Formula & Space group & Method & Result \\
\hline
Ba$_2$Au$_3$Sn$_6$ & No. 189 & DFT-r2SCAN & mean atoms-in-molecules (AIM) basin volume for Ba 27.8 Å³; mean atoms-in-molecules (AIM) basin volume for Au 29.1 Å³; mean atoms-in-molecules (AIM) basin volume for Sn 27.6 Å³ \\
CrFe$_6$Al$_5$ & No. 65 & DFT-r2SCAN & mean atoms-in-molecules (AIM) basin volume for Cr 11.4 Å³; mean atoms-in-molecules (AIM) basin volume for Fe 16.8 Å³; mean atoms-in-molecules (AIM) basin volume for Al 7.4 Å³ \\
Zn3SnF8 & Cm & DFT-r2SCAN & mean atoms-in-molecules (AIM) basin volume for Zn 9.9 Å³; mean atoms-in-molecules (AIM) basin volume for Sn 25.0 Å³; mean atoms-in-molecules (AIM) basin volume for F 15.7 Å³ \\
Mg2CdPuO6 & R3 & r2SCAN+U & mean atoms-in-molecules (AIM) basin volume for Mg 4.8 Å³; mean atoms-in-molecules (AIM) basin volume for Cd 14.2 Å³; mean atoms-in-molecules (AIM) basin volume for Pu 14.0 Å³; mean atoms-in-molecules (AIM) basin volume for O 14.0 Å³ \\